formula	symmetry	functional	mean distance between the arsenic site and the 10 closest atoms [Å]
Li6LaYAs4	P2/m	PBE	2.857